Computed values

Cmcm Sr3Sn2O7(100) deposited on Pbca PdSe2(001) by r2SCAN+rVV10 with HSE06 band edges → valence band discontinuity ΔEv (positive if higher in the film) -1.58 eV
Fm-3m Rh(111) on P-3m1 CaZn2P2(0001) by r2SCAN+rVV10 with HSE06 band edges (remark: this method failed a lab check: a barrier's change between two metals on one substrate) → φBn 0.60 eV, φBp 0.90 eV
Ru/H-terminated diamond(111) Schottky junction by r2SCAN with HSE06 band edges (remark: this method failed its lab check) → φBn 4.67 eV, φBp 0.62 eV
Pm-3m Ca3PN(110) deposited on F-43m AlP(110) by r2SCAN+rVV10 with HSE06 band edges → valence band discontinuity ΔEv (positive if higher in the film) 1.64 eV, conduction band discontinuity ΔEc (positive if higher in the film) 0.99 eV